{"formula": "hexagonal Hf", "sg": "P6₃/mmc", "case": "palladium diffusing interstitially", "xc": "r2SCAN", "remark": "this method missed its lab check", "height of the highest saddle point above the substitutional configuration of the diffusing atom [eV]": 2.26}